Simulation summary

tetragonal Nb<sub>3</sub>Bi<sub>2</sub>N (space group I4/mmm) was studied in r2SCAN meta-GGA, where its volume equals 20.9 Å³ per atom.
In3GaN4 (space group Pmn21) was studied in r2SCAN meta-GGA, where its volume equals 14.4 Å³ per atom.
RhPdP (space group Pnma) was studied in r2SCAN meta-GGA, where its volume equals 13.8 Å³ per atom.
Within DD-r2SCANH with spin-orbit coupling, tetragonal Ba<sub>9</sub>Hg<sub>2</sub>Se<sub>9</sub> (space group I4/mmm) is found to have a difference between the lowest direct and fundamental band gaps (E<sub>dir</sub> − E<sub>g</sub>) in DD-r2SCANH of 0.86 eV.
Nb4O5 (space group P42/nmc) was studied in r2SCAN+rVV10, where its shear modulus equals 128 GPa and its Young's modulus equals 328 GPa.
orthorhombic ScSi<sub>2</sub> (space group Cmcm) was studied in r2SCAN meta-GGA, where its mass per unit volume equals 3.33 g/cc, its E<sub>compound</sub> − E<sub>competing</sub> phases equals 73 meV per atom, its cohesive energy equals 4.96 eV atom⁻¹ and its D(E<sub>F</sub>) equals 0.35 per eV per atom.
Within HSE06 hybrid DFT, tetragonal HgTe (space group P4<sub>2</sub>/mnm) is found to have a calculated band-gap energy of 0.00 eV. When HgTe (F-43m) is measured, the band gap is 0.0 eV (300 K).
The (100) facet of monoclinic Ca<sub>7</sub>Zn<sub>16</sub>SiSb<sub>16</sub> (space group C2/m) was studied in r2SCAN meta-GGA, where its surface energy equals 0.33 J/m².